Calculated properties

TaW2 in Fmmm, #69, -1.2% [001] uniaxial strain | DFT (PBEsol) | longest distance from W to its first shell of neighbours 2.784 Å | mean transverse strain 0.417 %